Crystal	Space group	Case	Theory	Remark	Result
Ta4N5	I4/m, #87	aluminum at the tantalum position (Al_Ta), rich limits from the elemental reference phases or the onset of spontaneous vacancy formation, neglecting secondary compound phases	RPBE on r2SCAN geometries	not checked against measurements	defect formation energy of dissolved Al, Ta-rich chemical potentials, bulk Al reference 0.48 eV; defect formation energy of dissolved Al, N-rich chemical potentials, bulk Al reference -1.29 eV
wurtzite Al0.75Sc0.25N co-doped with Ca (4.17% of cation sites) and Zr (4.17% of cation sites)	-	fully relaxed, one Al32Sc12Zr2Ca2N48 SQS, uniform switching through the layered hexagonal (P6_3/mmc) structure	r2SCAN	the same calculation in r2SCAN+rVV10 missed its lab check; real films switch at far lower fields	intrinsic coercive field for forward switching, from the steepest slope of the energy path 15.8 MV/cm; Ec,int from the path's maximum slope, backward direction 13.7 MV/cm
IrH(PF3)4 adsorbate on Ir(111)	-	-	r2SCAN+rVV10//rev-vdW-DF2	the same calculation in rev-vdW-DF2 missed its lab check; some starts fell apart, so it may be short-lived	binding energy to the surface (negative if bound) -0.96 eV; formation energy relative to Ir(s), HF(g), PH3(g) and H2(g) -9.59 eV
adsorbate-free CoSi2(111) cut to expose an intact Si-Co-Si sandwich layer	-	Cl atom (bonded to Ti, and to Si of the surface; one of 2 alike) of intact adsorbed TiCl4, surface concentration Γ = 0.91 nm⁻²	RPBE ΔSCF on r2SCAN+rVV10 geometries	not checked against measurements; at best metastable, as a reacted form is lower	ΔEB(Cl 2p3/2) relative to Ti-bonded Cl in TiCl4 gas with the surface's pre-adsorption work function added -2.09 eV
wurtzite CoO(0001) with 5.7 bridging OH per nm² (a model of cobalt's native oxide)	-	reaction [C5H7O2]* + Ru(EtCp)2 → EtCp* + [C5H7O2]Ru(EtCp)* (Ru(EtCp)2 = bis(ethylcyclopentadienyl)ruthenium) at a full inhibitor layer of acetylacetone (enol) (bound by Hacac + OH* → C5H7O2* + H2O; 2.8 per nm²), 1.40 nm² cell	rev-vdW-DF2//r2SCAN+rVV10	not checked against measurements; a structure isn't fully relaxed; from a constrained structure, not a true saddle; this method nearly closes the oxide's gap	saddle-point energy relative to the isolated reactants 5.28 eV; reaction barrier from the adsorbed state 5.97 eV
the gas-phase dissociative ionization e⁻ + AlCl2(dmp) → AlCl2⁺ + dmp + 2 e⁻	-	dmp: 3-dimethylaminopropyl	ωB97M-V//ωB97X-D3(BJ)	not checked against measurements	reaction threshold energy from thermochemistry at 0 K 12.59 eV
gas-phase reaction cyclo[CH2CH2CH2CHCH] → CpH + H2	-	-	PBE0-D3(BJ)	-	magnitude of the imaginary frequency at the transition state 1345 cm-1; dTS(C-H), breaking bond 1.57 Å; transition-state H–H distance for the bond being formed 0.96 Å
bare Cu(111)	-	full inhibitor layer of acetone (bound by acetone → C3H5O* + ½ H2), 1.48 nm² cell, 4.7 molecules per nm²	r2SCAN+rVV10	the full layer is unfavourable at 200 °C and 100 Pa	work function (WF) 3.16 eV
one Nb atom on free-standing monolayer 1H-MoSe2 with two Se vacancies, one in each face and as close as they can be	-	-	HSE06+rVV10 on r2SCAN+rVV10 geometries	the same calculation in r2SCAN+rVV10 missed its lab check	maximum binding energy over all sites, relative to the free atom (positive = bound) 5.92 eV; ETS − E_free atom for penetration through the sheet -3.89 eV; energy at the most stable site relative to an adatom on the pristine sheet -3.65 eV; energy at the top of the pass-through path measured from the adatom state on the pristine monolayer -1.62 eV
the gas-phase protolysis Rh(acac)(cod) + CH3OH → Rh(CH3O)(cod) + Hacac	-	Hacac: acetylacetone (enol), acac: acetylacetonate, cod: 1,5-cyclooctadiene	collision-limit rate theory on PW6B95-D3(BJ)//ωB97X-D3(BJ)	the same calculation in ωB97M-V missed its lab check on rates; no saddle was found, and the real rate may be far lower	log10 rate constant (upper bound, cm3 molecule-1 s-1, 100 °C, high-P limit) -26.1; log10 rate constant (upper bound, cm3 molecule-1 s-1, 200 °C, high-P limit) -22.3; log10 rate constant (upper bound, cm3 molecule-1 s-1, 300 °C, high-P limit) -19.7; log10 rate constant (upper bound, cm3 molecule-1 s-1, 400 °C, high-P limit) -17.9
In at the coincidence interface of Cu(111) with N-terminated TiN(111)	-	one solute atom per 0.66 nm², matched at 4:3 surface cells, rotated by 30°, TiN strained by -2.4% and -2.4%	RPBE	the same calculation in r2SCAN missed its lab check; an idealized interface, with no sites tried inside the TiN	change in ideal work of separation per segregant atom, Rice-Wang thermodynamic model, segregant on the TiN fracture surface (negative if embrittling) -1.60 eV
the gas-phase ion-pair formation e⁻ + WOBr3 → WOBr2⁺ + Br⁻ + e⁻	-	-	CCSD(T)//ωB97X-D3(BJ)	not checked against measurements; some of this molecule's thresholds have a large triples correction	reaction threshold energy from thermochemistry at 0 K 8.34 eV
gaseous AlH3(OMe2)⁻	-	doublet, in loosely held pieces, anion of: (dimethyl ether)trihydridoaluminium	ωB97X-D3(BJ)	the ion is at best metastable	Al partial atomic charge (Hirshfeld) -0.20 e; Hirshfeld spin density on Al 0.84
amorphous In-Ga-Zn oxide (In:Ga:Zn = 1:1:4)	-	Ga atom (bonded to 4 O; 2.97 Å from the defect) at interstitial H (charge -1; as a hydroxyl; nearest metals Ga at 2.4 Å, Zn at 2.5 Å, Zn at 2.6 Å, Ga at 2.8 Å and Ga at 3.0 Å)	r2SCAN	not checked against measurements; a learned potential made the glass; it may ionize in a larger cell; metals trap two of the electrons, and in HSE06 such forms are almost never as stable as charge +1; without the cell's charged background, about 0.2 eV higher per unit of positive charge; with the core hole its sign may differ	initial-state Ga 1s binding energy relative to the average for gallium in the defect-free film 0.00 eV; initial-state Ga 1s core-level shift (CLS) from the same atom's binding energy in the pristine structure 0.05 eV
one Au atom on free-standing monolayer h-BN with a divacancy	-	-	r2SCAN+rVV10	this method missed its lab check	maximum binding energy over all sites, relative to the free atom (positive = bound) 6.04 eV; ETS − E_free atom for penetration through the sheet -5.91 eV; E_f at the lowest-energy site (μ_Au = bulk Au) -2.22 eV; formation energy of the pass-through transition state, referenced to bulk Au -2.10 eV; energy at the most stable site relative to an adatom on the pristine sheet -5.49 eV; energy at the top of the pass-through path measured from the adatom state on the pristine monolayer -5.37 eV
the gas-phase dissociative ionization e⁻ + MoO2MeCl → MoO2Cl⁺ + CH3 + 2 e⁻	-	-	r2SCAN-D4//ωB97X-D3(BJ)	not checked against measurements	reaction threshold energy from thermochemistry at 0 K 12.13 eV